DFT results

At the r²SCAN level, the (110) Ag2ScY3 surface (#123) (t_film = 10.0 Å) shows a workfunction of 3.11 eV.